Calculated properties

bare amorphous InGaZnO4, Cl atom (bonded to Ga of the surface) of reacted SiH2Cl2 (split into ClH2Si (on O and Zn) and Cl (on Ga)), coverage 0.86 per nm²
functional: HSE06 ΔSCF on r2SCAN+rVV10 geometries
remark: its lab check passed, but had no case like this; one small patch, and a learned potential made the glass; other products may be lower
EB(Cl 2p3/2) (adsorbate-free surface E_vac = 0, calibrated to one experimental line): 204.78 eV

Mo(110) with one threefold-site O atom per two top-layer Mo atoms (2×1 periodicity), Cl atom (bonded to 3 Mo of the surface; one of 2 alike) of reacted TiCl4 (split into Cl2Ti (on Mo and O) and 2 × Cl (on Mo)), coverage 0.89 × 10¹⁴ cm⁻²
functional: PBEsol ΔSCF on r2SCAN+rVV10 geometries
remark: its lab check passed, but had no case like this; other products may be lower
Cl 2p3/2 core-level binding energy relative to EF (calibrated against one experimental peak): 199.01 eV

α-cristobalite SiO2(101) with 4.9 single silanols per nm², Cl atom (in Cl4Mo; bonded to Mo; accepting 2 H bonds from O; one of 2 alike) of the adsorbed product of the step O-H* + MoCl5 → O-MoCl4* + HCl, coverage 0.61 per nm²
functional: HSE06 ΔSCF on r2SCAN+rVV10 geometries
remark: its lab check passed, but had no case like this; the product may have lower forms
EB(Cl 2p3/2) (adsorbate-free surface E_vac = 0, calibrated to one experimental line): 204.91 eV

Si(100)-(2×1), with one H on each dimer atom, Cl atom (in Cl2Si; bonded to Si; one of 2 alike) of reacted SiCl2 (inserted into a surface Si-Si bond), coverage 0.85 per nm²
functional: PBEsol ΔSCF on r2SCAN+rVV10 geometries
remark: its lab check passed, but had no case like this; other products may be lower
EB(Cl 2p3/2) (adsorbate-free surface E_vac = 0, calibrated to one experimental line): 203.89 eV

amorphous Al2O3 with 7.2 OH per nm², Cl atom (bonded to Zr, and to Al of the surface) of intact adsorbed ZrCl4, coverage 0.90 per nm²
functional: HSE06 ΔSCF on r2SCAN+rVV10 geometries
remark: its lab check passed, but had no case like this; one small patch, and a learned potential made the glass; the surface is metastable, as it has a lower form; a bond of the surface opens
EB(Cl 2p3/2) (adsorbate-free surface E_vac = 0, calibrated to one experimental line): 203.67 eV

Ru(0001), with a quarter layer of O in hcp hollows (2×2), Cl atom (bonded to Ti, and to Ru of the surface; one of 2 alike) of intact adsorbed TiCl4, coverage 0.99 per nm²
functional: RPBE ΔSCF on r2SCAN+rVV10 geometries
remark: its lab check passed, but had no case like this; partly dissociated, with a bond stretched by over 18%; at best metastable, as a reacted form is lower; a bond of the surface opens
Cl 2p3/2 core-level binding energy relative to EF (calibrated against one experimental peak): 198.27 eV

Ir(111), with a quarter layer of O in fcc hollows (2×2), Cl atom (bonded to Ta, and to Ir of the surface; one of 2 alike) of intact adsorbed TaCl5, coverage 0.98 per nm²
functional: PBEsol ΔSCF on r2SCAN+rVV10 geometries
remark: its lab check passed, but had no case like this; at best metastable, as a reacted form is lower; a bond of the surface opens
Cl 2p3/2 core-level binding energy relative to EF (calibrated against one experimental peak): 198.01 eV

hydroxyl-covered monoclinic HfO2(-111) with OH densities of 2.3 nm⁻² (terminal) and 2.3 nm⁻² (bridging), Cl atom (bonded to Zr) of intact adsorbed ZrCl4, coverage 0.76 × 10¹⁴ cm⁻²
functional: HSE06 ΔSCF on r2SCAN+rVV10 geometries
remark: its lab check passed, but had no case like this; at best metastable, as a reacted form is lower; a bond of the surface opens
EB(Cl 2p3/2) (adsorbate-free surface E_vac = 0, calibrated to one experimental line): 203.37 eV